| Formula | Space group | Case | Theory | Calculated band gap [eV] | observed |
|---|---|---|---|---|---|
| tetragonal InSe | I4/mmm | start: HSE06 | GW (G0W0 from HSE06) | 0.24 | InSe (ε and β): band gap = 1.25 eV (298 K, direct, approximate) |
| RbMgBO3 | P213 | - | hybrid DFT (HSE06) | 6.14 | - |
| rhombohedral CaSn₂As₂ | R-3m | - | r2SCAN+rVV10 | 0.00 | - |
| tetragonal Rh₄Zn₃Sn | P4/mmm | - | DFT (r2SCAN) | 0.00 | - |
| α-ZnP₂O₆ | C2/c | - | HSE06 with spin-orbit coupling | 7.09 | - |
| Li2SnN2 | P-3m1 | - | TASK | 3.20 | - |
| tetragonal Ag₂BeSiTe₄ | I-42m | - | DFT (r2SCAN) | 0.43 | - |
| orthorhombic Ag₂ZrF₇ | Cmcm | - | PBE0 | 3.47 | - |